DFT results

- NaHfZrN3 in C2/m: r2SCAN meta-GGA frequency of the highest optical mode at Γ in the computed cell 678.8 cm-1, mixing energy relative to NaHf₂N₃ and NaZr₂N₃ in the P-3m1 structure 1.257 meV per atom
- HfSn2GeO8 in Cmmm: DFT-LDA E_form -2.44 eV/atom